With transition-state theory on RPBE with PBEsol's prefactor, we obtain for a single Ru adatom at a type-A step edge (square microfacet) of Ru(0001) with every third edge atom replaced by Si (remark: the same calculation in r2SCAN+rVV10 missed its lab check on barriers; functionals disagree on its spin; the added element's arrangement is assumed) a hop frequency per pathway on the terrace at 25 °C of 19 s⁻¹, a hop frequency per pathway on the terrace at 100 °C of 3400 s⁻¹, a hop frequency per pathway on the terrace at 250 °C of 1.3e+06 s⁻¹ and a hop frequency per pathway on the terrace at 400 °C of 3.4e+07 s⁻¹. Calculations on the reaction Ti(CH3NCH2)(N(CH3)2)* → Ti(N(CH3)2)* + CH3NCH2* on Al-terminated Al3Ti(110) precovered with 8.6 C per nm² (1.4 nm² surface supercell) with RPBE//rev-vdW-DF2 (remark: the layer has a lower arrangement that the search missed; the barrier may be too high, as the path starts above the reactants' lowest state; the surface itself rearranges; may include a further rebuilding of the surface) yield a transition-state destabilisation relative to the clean surface, both energies referenced to the gas (positive = less stable) of -1.07 eV.